Si(100)(2×1) with two Cl atoms per dimer (one on each Si), etch step (*Si)2(*SiCl)CCl + HCl(g) → (*Si)(*SiCl)CHCl + *SiCl (HCl breaking the C-Si back bond; C in place of the reacting Si atom), in-plane cell area of 1.18 nm²; transition-state theory on r2SCAN+rVV10 (remark: this method missed its lab check on barriers; a higher saddle may lie on the way); common logarithm of the rate in s⁻¹ per empty site for crossing the barrier from the gas at 1 Torr and 25 °C -26.2; common logarithm of the rate in s⁻¹ per empty site for crossing the barrier from the gas at 1 Torr and 250 °C -13.8; common logarithm of the rate in s⁻¹ per empty site for crossing the barrier from the gas at 1 Torr and 600 °C -7.1; log10 of the rate constant in s⁻¹ for reaction from the adsorbed state at 25 °C -20.2; log10 of the rate constant in s⁻¹ for reaction from the adsorbed state at 250 °C -6.9